r²SCAN+rVV10 predicts that TlAgZrCl$_6$ (P$\bar{3}$1c) has a m* of holes parallel to the (001) plane of 2.0 m_e and a c-axis hole effective mass of 2.5 m_e. r2SCAN meta-GGA gives AuSnNb$_2$S$_4$ (P$\bar{3}$m1) a CIELAB lightness L* of 68, a colour parameter a* of 6, a color parameter b* of 1 and a C*$_{ab}$ of 6.